formula, system, functional, remark, Hf 4f7/2 binding energy shift relative to the substrate peak [eV]
hydroxyl-covered monoclinic HfO2(-111) with OH densities of 2.3 nm⁻² (terminal) and 2.3 nm⁻² (bridging), "surface Hf atom (bonded to 6 O and H, and to C of the adsorbate; 1.6 Å below the adsorbate-free surface's top heavy atom) beside intact adsorbed HfCp2Me2, surface coverage 0.76 nm⁻²", HSE06 ΔSCF on r²SCAN+rVV10 geometries, "its lab check passed, but had no case like this; less sure for a transition metal in a compound", 0.20